unsupported 8-cation-layer HfO2 (100) slab cleaved from the tetragonal P42/nmc phase, orientation given for a 3.6 × 3.6 × 5.2 Å bulk cell, excess oxygen bound as peroxide, 3 O per 37 Å² cell on each surface by r2SCAN+rVV10 (remark: not checked against measurements; it may have no barrier to the lower form; only metastable) → mean M–(μ_3-O) bond distance on the face with the lower vacuum energy level 2.06 Å, average Bader charge of 3-fold cation-coordinated oxygen at the lower-vacuum-level surface -1.28 e, mean bond length of peroxide O bound to 1 cation (at the face with the lower vacuum level) 2.01 Å, mean Bader charge of peroxide O bound to 1 cation (at the face with the lower vacuum level) -0.55 e, mean bond length of peroxide O bound to 2 cations (at the face with the lower vacuum level) 2.19 Å, mean Bader charge of peroxide O bound to 2 cations (at the face with the lower vacuum level) -0.66 e
a free-standing (101) film of 3 cation layers cut from tetragonal (P42/nmc) ZrO2, indexed on a 3.6 × 3.6 × 5.2 Å cell, with 4 H2O taken up on each face per 45 Å² cell by r2SCAN+rVV10 (remark: not checked against measurements) → mean cation–O bond length for 3-coordinate O at the surface 2.08 Å, average net atomic charge (Bader) of surface oxygen with 3 cation neighbors -1.29 e, mean cation–O bond length for 4-coordinate O at the surface 2.25 Å, average net atomic charge (Bader) of surface oxygen with 4 cation neighbors -1.33 e, ⟨M–OH⟩ bond length for surface OH on 1 metal center 2.13 Å, average Bader charge on surface OH species coordinated to 1 metal atom -0.70 e
polar o-phase (Pca21) Hf0.5Zr0.5O2 (111) film with 3 layers of metal ions and vacuum on both sides, spontaneous polarization along c, Hf and Zr on alternating atomic planes, 2:1 F-for-O exchange, 4 O replaced per 45 Å² of each surface by r2SCAN+rVV10 (remark: not checked against measurements; it may have no barrier to the lower form; only metastable) → mean bond length of oxygen with 3 cation neighbours on the positively polarised face 2.11 Å, mean QTAIM charge of O with 3 nearest-neighbour cations at the polarisation's positive face -1.30 e, mean bond length of oxygen with 4 cation neighbours on the positively polarised face 2.20 Å, mean QTAIM charge of O with 4 nearest-neighbour cations at the polarisation's positive face -1.34 e
free-standing wurtzite (P6_3mc) ZnO(0001) slab with 6 cation layers, 2×2 cell (36 Å²), adsorbed ion pairs at 2 per cell, F⁻ on the positive face, H⁺ on the negative face by r2SCAN+rVV10 (remark: not checked against measurements) → average bond length of 3-fold coordinated O at the negative polar surface 1.89 Å, mean Bader charge on O atoms coordinated to 3 cations on the negatively poled surface -1.25 e, mean metal–OH distance for OH bonded to 3 metal atoms at the negative polar face 2.05 Å, average Bader charge q_B of OH bridging 3 cations on the negatively polarised face -0.65 e
unsupported ultrathin film of alpha-phase Al2O3 (corundum, R-3c) consisting of 12 cation layers parallel to (10-10), each surface loses 2 O per 62 Å² cell and gains 2 F per O lost, hkl referred to a 4.8 × 4.8 × 13.0 Å cell by r2SCAN+rVV10 (remark: not checked against measurements) → average bond length of 3-fold coordinated O at the surface with the higher vacuum level 1.82 Å, average Bader charge of 3-fold cation-coordinated oxygen at the higher-vacuum-level surface -1.65 e